Calculated properties

GaN(10-10), with one F on each top Ga and one H on each top N, surface F atom (bonded to Si of the adsorbate; accepting an H bond from N; 0.7 Å above the adsorbate-free surface's top heavy atom) beside reacted SiMe3Cl (split into C3H9FSi (with F from the slab, with no bond to the surface) and Cl (on Ga)), coverage 1.01 per nm²; r²SCAN+rVV10 (remark: other products may be lower); r(F_surf–Si_ads) 1.64 angstrom; length of the hydrogen bond accepted from nitrogen, measured between H and the acceptor 2.12 angstrom
AlN(10-10), with one F on each top Al and one H on each top N, surface F atom (bonded to Si of the adsorbate; accepting an H bond from N; 0.9 Å above the adsorbate-free surface's top heavy atom) beside reacted SiH2Cl2 (split into ClFH2Si (with F from the slab, with no bond to the surface) and Cl (on Al)), coverage 1.08 per nm²; r²SCAN+rVV10 (remark: other products may be lower); r(F_surf–Si_ads) 1.60 angstrom; length of the hydrogen bond accepted from nitrogen, measured between H and the acceptor 2.17 angstrom
distorted form of the adsorbate-free c-TaN(100) surface, F atom (bonded to Si, and to Ta of the surface; one of 3 alike) of intact adsorbed SiF4, at a coverage of 0.65/nm²; r²SCAN+rVV10 (remark: the thin slab distorts; the surface is metastable, as it has a lower form; partly dissociated, with a bond stretched by over 18%); internuclear distance of the fluorine-silicon bond 1.85 angstrom; distance from adsorbate F to the bonded surface Ta atom 2.10 angstrom; Δz above the uppermost heavy atom of the adsorbate-free surface 1.4 angstrom
4H-silicon carbide (P6₃mc), Si-site Sc paired with C-site F (ScSi–FC), 4H structure, charge state -1, defect point group C1; HSE06 at r²SCAN's lattice; F-Si bond distance at the defect site 1.608 angstrom